Computed values

Q: What does DFT (r2SCAN) give for ZnGaAlO4 [Imma]?
A: The volume is 10 Å^3/atom.

Task: estimate the DFT (r2SCAN) result for SrCu2As2 [C2/m].
Answer: mass density 6.45 g/cc, energy above the convex hull of competing phases -14 meV/atom, E_coh 3.67 eV atom⁻¹ and DOS(E_F) 0.22 per eV per atom

Q: What does DFT (r2SCAN) give for InGeTe3 [P-31m] (temperature: 900, carriers: electrons, doping: 19)?
A: The POP share of the total electron scattering rate at 900 K (pure crystal) is 90 %, the polar optical phonon scattering rate of electrons in the pure crystal at 900 K is 130.9 per ps, the electron deformation potential is 2.4 eV and the electronic contribution to the dielectric constant as entered in AMSET is 11.8.

Task: estimate the AMSET (on r2SCAN's bands) result for NH4CdCl3-type RbSnI3.
Answer: μ_e in the photodiode 8.8 cm²/(V s) and hole mobility in the photodiode 3.8 cm²/(V s)